| compound | symmetry | theory | lattice parameter a [Å] | c [Å] | experimental value |
|---|---|---|---|---|---|
| rhombohedral BiI3 | R-3 | DFT-PBE | 7.837 | 23.378 | a = 7.525, c = 20.703 Å (trigonal layered) |